Calculated properties

Crystal, Symmetry, Theory, Remark, Total magnetic moment per atom [Bohr magnetons per atom]
CaO, P63/mmc, hybrid DFT (HSE06), -, 0.00
BaLaZr3Ru2SnSe, P4/nmm, DFT (r2SCAN), -, 0.00
LaLuTeO6, "P2_12_12_1, orthorhombic", DFT (r2SCAN), -, 0.00
AgMgZnAlTe4, "I-4, tetragonal", r2SCAN+rVV10, -, 0.00
La3Nd4Al8ThO24, "R32, rhombohedral", DFT (r2SCAN), 4f moments left out, 0.00
Mg2WMoN4, "Pmmn, orthorhombic", DFT (r2SCAN), -, 0.00
BiTa3Te5, "Cm, monoclinic", r2SCAN+D4, -, 0.00
PbHg30Be8TcSe40, "P1, triclinic", r2SCAN+rVV10, the magnetic order is undecided, 0.06
K3Cu3P2, "R-3m, rhombohedral", r2SCAN+rVV10, -, 0.00
K2MgHfTe4, P2/m, r2SCAN+rVV10, -, 0.00
CsZr3Ta6N12, "P-31m, trigonal", DFT (r2SCAN), -, 0.00
V5O9, "C2/m, monoclinic", DFT (r2SCAN), -, 0.50
NaRh2H7, "Cmmm, orthorhombic", DFT (r2SCAN), -, 0.00
Sn3VMo3SbO16, "P2_1/m, monoclinic", DFT (r2SCAN), -, 0.00
Mg3VS4, "Cmmm, orthorhombic", DFT (r2SCAN), -, 0.00
LuV2O6, "P-1, triclinic", r2SCAN+U, -, 0.00
LiY2CuSe4, P2/m, DFT (r2SCAN), -, 0.00
KTi2W2N5, "R-3m, rhombohedral", DFT (r2SCAN), -, 0.00
MnNi2In2, "P-3m1, trigonal", DFT (r2SCAN), -, 0.00
Ti2AsH, Cmcm, DFT (r2SCAN), -, 0.00
TiNbO3(PO4), Pc, HSEsol, -, 0.00
Cd2Zn5I12, "P2_1/m, monoclinic", r2SCAN+rVV10, -, 0.00
Pb2TiGeO6, "Fm-3m, cubic", DFT (r2SCAN), -, 0.00
MgNi3N, "Pm-3m, cubic", DFT (r2SCAN), -, 0.00